| formula | system | functional | remark | result |
|---|---|---|---|---|
| bare Mo(110) | reaction C5H13O2Si* + H2O → C5H14O2Si + OH* at a full inhibitor layer of trimethoxy(propyl)silane (bound by Si(nPr)(OMe)3 → SiC5H13O2* + CH2O* + ½ H2; 2.0 per nm²), 1.54 nm² cell, gas at 10 Pa | transition-state theory on optB88-vdW//r²SCAN+rVV10 | r2SCAN+rVV10 missed its lab check on layers' densities and losses; other bonds change too | Arrhenius activation energy of desorption of the gaseous product (250 °C) 1.32 eV; log10 of the rate constant of desorption of the gaseous product in s⁻¹ (250 °C) 8.6 |
| gaseous As(SiMe3)Cl | name: chloro(trimethylsilyl)arsenic | ωB97M-V//ωB97X-D3(BJ) | not checked against measurements | adiabatic ionization energy (the cation is rearranged) 7.72 eV |
| aqueous Ge(OH)$_3$-H + OH⁻ reaction (Ge-H bond broken) | 3 further explicit waters, etchant at 1 mol/L, associative path | LC-ωPBE-D3(BJ)/SMD//B3LYP-D4 | this method missed its lab check | Gibbs energy of the reactant complex relative to the separated reactants (25 °C) 12.5 kJ/mol; Gibbs energy of the first transition state relative to the separated reactants (Ge-O forms and H transfer, 25 °C) 36.6 kJ/mol; Gibbs energy of the first intermediate relative to the separated reactants (adduct, 25 °C) 15.8 kJ/mol; Gibbs energy of the second transition state relative to the separated reactants (Ge-H breaks, 25 °C) 100.8 kJ/mol; Gibbs energy of the second intermediate relative to the separated reactants (with the bond broken and a new group on the center, 25 °C) 88.1 kJ/mol; Gibbs energy of the third transition state relative to the separated reactants (H transfer, 25 °C) 92.4 kJ/mol |
| gas-phase reaction Fe(CO)4(SMe2) → Fe(CO)3(SMe2) + CO | - | PBE0-D3(BJ) | this method missed its lab check; a ground state's spin is unsure | bond dissociation enthalpy at 298 K 135.5 kJ/mol; reaction entropy at 298 K and 1 bar 198 J/(mol K) |
| a 3-atom Ir cluster on monolayer 1T-HfS2 | lowest form found, including any reaction with the surface | PBEsol | the same calculation in r2SCAN+rVV10 missed its lab check; it reacts with the surface, and a lower structure may well be missing | binding energy per atom against isolated adatoms (positive if bound) 1.16 eV; energy per atom relative to the bulk metal 1.07 eV; binding energy per atom against free atoms (positive if bound) 7.31 eV |
| initially adsorbate-free W(110) slab with F added at an areal density of 3.5 nm⁻² | recoil ejection of F from the surface, kick along the outward normal to the F atom, which has 2 F-W bonds to the surface and is outermost, 0.85 nm² cell at 0 K | r²SCAN molecular dynamics | this method missed its lab check on differences between elements' cohesive energies | threshold recoil energy 5.32 eV; ratio of the threshold recoil energy to the frozen-atom removal energy 1.01 |
| hexagonal wurtzite Al$_{0.75}$Sc$_{0.25}$N with a cation-site Zn fraction of 8.33% and an anion-site O fraction of 8.33% | stress-free, one quasi-random Al32Sc12Zn4N44O4 cell, single domain | HSE06 | not checked against measurements | elastic constant C11 314 GPa; elastic constant C12 144 GPa; elastic constant C13 126 GPa; elastic constant C33 231 GPa; elastic constant C44 100 GPa |
| amorphous Ta$_2$O$_5$ with 4.7 OH/nm² | bis(tert-butylimido)bis(dimethylamido)molybdenum adsorbed, 1.27 nm² cell | transition-state theory on r²SCAN+rVV10 | not checked against measurements; a lower, reacted state exists; crowded by its periodic images; one patch of a glass that a learned potential made; the slab has a lower form | Arrhenius activation energy of molecular desorption (250 °C) 1.78 eV; log10 of the prefactor of molecular desorption in s⁻¹ (250 °C) 21.9; log10 of the rate constant of molecular desorption in s⁻¹ (150 °C) 0.6; log10 of the rate constant of molecular desorption in s⁻¹ (250 °C) 4.7; log10 of the rate constant of molecular desorption in s⁻¹ (350 °C) 7.4; log10 of the rate constant of molecular desorption in s⁻¹ (450 °C) 9.4 |
| rock-salt TiC | W substituting for Ti | r2SCAN | not checked against measurements | isotropic principal value of the elastic dipole (positive if it expands the crystal) -0.4 eV |
| hydroxylated monoclinic ZrO2(-111), with 4.5 bridging OH per nm² | reaction C4H9O2* + H2O → C4H10O2 + OH* at a full inhibitor layer of butanal (bound by butanal + H* → C4H9O*; 3.0 per nm²), 1.33 nm² cell | r²SCAN+rVV10 | - | Bader charge of the reacting H atom at the transition state 0.63 e |
| interstitial H in a-InGaZnO$_4$ at a reduced density of 4.75 g/cm³ | 168-atom sample no. 7 | DD-PBE0 + transition-state theory with r²SCAN prefactors | a learned potential made the glass; the activation energy is too high, to judge by measurements | log10 of the defect's diffusivity in cm²/s (at 100 °C, Fermi level at the conduction band minimum, with trapping at charge -1) -37.4; log10 of the defect's diffusivity in cm²/s (at 200 °C, Fermi level at the conduction band minimum, with trapping at charge -1) -29.6; log10 of the defect's diffusivity in cm²/s (at 300 °C, Fermi level at the conduction band minimum, with trapping at charge -1) -24.6; log10 of the defect's diffusivity in cm²/s (at 400 °C, Fermi level at the conduction band minimum, with trapping at charge -1) -21.1 |
| SH⁺ + Si(SH) + 2e⁻ fragmentation channel of gas-phase Si(SH)$_2$ under electron impact | - | B2GP-PLYP-D3(BJ)//ωB97X-D3(BJ) | not checked against measurements | thermochemical threshold energy at 0 K 13.80 eV |